Q: What does rev-vdW-DF2 give for a bilayer of α-In2Se3-type In2Te3 (fourfold side up) on α-In2Se3-type In2Te3 (fourfold side down) in AbBcA BcAaB stacking (sites lettered from the bottom, anions in capitals) (remark: not checked against measurements; a layer's own planes slip at some shifts, so it may keep its form only by symmetry)?
A: The rigid-layer shear (C) mode frequency is 15.2 cm^-1 and the interlayer breathing mode frequency in the rigid-layer approximation is 18.7 cm^-1.